With r2SCAN + one-dimensional multiphonon theory with HSE06 coupling, we obtain for C on O's site next to a vacancy of O in beta-Ga2O3 in C2/m (on the O site with 4 Ga neighbours at a mean 2.01 Å and the O site with 3 Ga neighbours at a mean 1.87 Å, net spin 0 μB at charge +2 and 1 μB at charge +1, in a metastable form at charge +1) (remark: one charge is never the lowest (negative U); one vibration describes it poorly; the host also self-traps holes; the repulsion is overstated; such values missed their lab check badly, and real capture can be far faster) a direct multiphonon-emission cross section for valence-band hole capture at 300 K, q = +1 of 4.4e-22 cm².

Calculations on an N atom (bonded to 3 C, and to Zr of the surface) of intact adsorbed NMe3 on bare, unpassivated (-111) surface of the monoclinic polymorph of ZrO2 (coverage = 0.75/nm2) with PBEsol ΔSCF on r2SCAN+rVV10 geometries (remark: its lab check passed, but had no case like this) yield a N 1s BE (vs. E_vac of the adsorbate-free surface, one-point calibration to experiment) of 405.47 eV.

Calculations on a vanadium substitutional on germanium in rutile GeO2 in P42/mnm, tetragonal (charge 0, spin 1/2, about D2h symmetry, nucleus: Ge with 6 O at 1.87 to 1.92 Å, 2.89 Å from the atom with the most spin, mean of 2 alike) with PBEsol on HSE06 geometries yield a ⁷³Ge NQCC (eQV_zz/h) of -17.3 MHz and a Voronoi spin population of the atom of 0.014 electrons.

Calculations on a Cu_i center in ZrSi2 in Cmcm, orthorhombic with RPBE on r2SCAN geometries (remark: not checked against measurements) yield an E_sol(Cu) vs. bulk Cu of 0.72 eV.